DFT results

crystal	symmetry	case	theory	remark	result
cubic perovskite sodium zinc fluoride	-	-	PBEsol	-	m$_{e}$* 0.45 m0
trigonal Cd$_{2}$HgS$_{2}$Se	P3m1	-	PBEsol	-	average volume per atom 26.0 Å^3/atom
W5Ge2Si8	C2/m	Ta substituting for W (site 3 of 3), 10% Ta	PBE	-	length of lattice vector a 8.618 Å; lattice parameter b 3.261 Å; cell parameter along the c axis 15.30 Å; mean distance between the dopant and its 10 nearest neighbours 2.662 Å; volumetric strain based on volume per atom 0.724 %
monoclinic Hg$_{3}$Pd$_{7}$Ba$_{2}$O$_{14}$	C2/m	Pt substituting for Pd (site 4 of 4), 1 of 7 replaced	SevenNet-l3i5 (machine-learned potential)	-	ΔE$_{sub}$ -0.30 eV
orthorhombic perovskite SZO (001)	Pnma	5.8-Å-thick slab	PBEsol	-	ionization potential 5.39 eV
trigonal Al$_{2}$GaNi$_{2}$	P3m1	-	SevenNet-0 (machine-learned potential)	-	formation energy per atom -0.56 eV per atom
tetragonal NiBaS$_{2}$	P4/nmm	-	PBE	-	D(E) averaged from about 0.4 eV below to about 0.4 eV above E$_{F}$ 0.541 states/eV per atom
Ga2AlAs2Sb	Pmn21	-	PET-OMAD-S (machine-learned potential)	-	Voigt–Reuss–Hill shear modulus 35.11 GPa; E$_{VRH}$ 87.95 GPa; VRH Poisson's ratio 0.252; empirical Vickers hardness estimate 5.302 GPa; isotropic aggregate V$_{P}$ 4.638 km s⁻¹; shear sound speed (polycrystalline) 2.669 km s⁻¹
β-bismuth tetratitanate	-	P substituting for O (site 2 of 6), doped with 4.55% phosphorus	LAK	doubtful	total magnetization of the cell 1 μ_B; maximum local spin moment 0.334 μ_B
InGaAlP3	P3m1	-	PBEsol	-	hole eff. mass (directional harmonic avg.) 0.236 m0; Voigt–Reuss–Hill shear modulus 42.07 GPa; E$_{VRH}$ 107.0 GPa; elastic constant C$_{11}$ 140.1 GPa; elastic constant C$_{12}$ 48.77 GPa
monoclinic ordered AlP$_{0.5}$As$_{0.5}$	Pm	neutral P-site vacancy (site 1 of 3), 24-atom cell, μ$_{i}$ = μ$_{i}$(pure element)	rSCAN	doubtful: it includes the strain energy of another functional's geometry	defect formation enthalpy ΔH$_{f}$ 4.59 eV
hexagonal V$_{2}$Ti$_{3}$Si$_{3}$	P6$_{3}$/mcm	Mo substituting for vanadium, 1 of 8 replaced	PET-OMat-S (machine-learned potential)	-	ΔE$_{sub}$ 0.27 eV